DFT results

* cubic Y2O3 [Ia-3], Bi on Y's site, on the Y site with 6 O neighbours at a mean 2.28 Å, net spin 0 μB at charge +2 and 1 μB at charge +1: r2SCAN (remark: one charge is never the lowest (negative U)) generalized coordinate change ΔQ, charge states +2/+1 1.62 amu^½ Å, largest atom displacement on changing charge state, +2/+1 0.14 Å
* Hf substituting for W in amorphous W64B20N16, site average: r2SCAN (remark: not checked against measurements; a learned potential made the glass; some hops end in hardly any well; some hops differ from the host atom's; only 2 sites gave a value; sites were chosen for an easy hop of the host's atom) ΔQ relative to W self-diffusion (ΔEm − Eb, vacancy mechanism, Eb > 0 for attraction) -0.84 eV
* alpha-Al2O3 [R-3c], Pt in an interstitial position, spin magnetic moments of 0 and 1 μB in charge states +2 and +1, respectively: r2SCAN (remark: this method missed its lab check) (2+/1+) defect level above the top of the valence band 2.96 eV, (2+/1+) defect level below the bottom of the conduction band 4.19 eV
* bare Ru(0001), ordered monolayer of the phosphonic acid C10H6F17O3P (R-PO(OH)2 → RPO3H* + ½ H2, R = 1H,1H,2H,2H-perfluorodecyl), 2.65 molecules per nm², 1 per cell: r²SCAN+rVV10 on rev-vdW-DF2 geometries (remark: not checked against measurements) energy change per molecule on reaction of the gas with the uncoated surface (negative if energy is released) -2.84 eV, bare-surface work function Φ0 5.18 eV